First-principles data

Ti(CH3)2 on the Si/Ti-terminated (0001) surface of Ti5Si3
functional: rev-vdW-DF2
remark: this method missed its lab check; the program warned about an electronic state
formation energy (against Ti(s), CH4(g) and H2(g)): -0.38 eV